According to PBE+D3, ZnAl2O4 spinel (Fd-3m) has an elastic stiffness coefficient c33 of 282 GPa, an elastic stiffness coefficient c44 of 139 GPa and an elastic stiffness coefficient c66 of 139 GPa. As measured, ZnAl2O4 (Fd-3m) has a C44 of 139 GPa (spinel, single crystal, 298 K, Brillouin scattering).